Simulation summary

PBEsol gives the La-Pd-Zn compound LaPd4Zn2 (I4/mmm) a mean atomic volume of 17 Å^3/atom.
optB88-vdW predicts that Sr4SbPBr2 (I-4m2) has a mean atomic volume of 34 Å^3/atom.